{"formula": "WMoVCrC2", "sg": "P4mm", "xc": "HSE06", "remark": "without LO-TO splitting", "highest-frequency Γ mode without LO–TO splitting [cm⁻¹]": 654}
{"formula": "Au2AgCoIn2", "sg": "C2", "xc": "LDA", "remark": "not the ground state; doubtful", "mean atomic volume [A^3/atom]": 17.2}
{"formula": "MnFeAl4", "sg": "P4/mmm", "xc": "SOGGA", "density of states N(E) averaged over approximately EF ± 0.4 eV [states/eV per atom]": 0.524, "near-EF spin polarization [%]": -44.45, "largest atomic spin magnetic moment [μ_B]": 1.089}
{"formula": "Li2AgZn", "sg": "P4/mmm", "case": "P = 6 GPa", "xc": "r2SCAN+rVV10", "calculated band gap [eV]": 0.00}
{"formula": "MnTeF", "sg": "P3m1", "xc": "rVV10", "remark": "not the ground state", "elastic constant C12 [GPa]": 51.72, "elastic constant C13 [GPa]": 20.16, "elastic constant C33 [GPa]": 32.43, "elastic constant C44 [GPa]": 3.74, "largest atomic spin magnetic moment [μ_B]": 3.890, "Poisson's ratio (Hill)": 0.401}
{"formula": "CaLaIn4", "sg": "Imm2", "case": "-3% uniaxial strain along [100]", "xc": "BEEF-vdW", "mean atomic volume [A^3/atom]": 28.9}
{"formula": "Ba6Se3TeS2", "sg": "C2/m", "case": "ε_biax = -3% in the (001) plane, all other strains zero", "xc": "r2SCAN", "remark": "without LO-TO splitting", "highest-frequency Γ mode without LO–TO splitting [cm⁻¹]": 204}
{"formula": "Ba3La3AlGa2Si3", "sg": "C2", "case": "constrained to the Ca3La3AlGa2Si3 lattice", "xc": "HSE06", "calculated band gap [eV]": 0.00}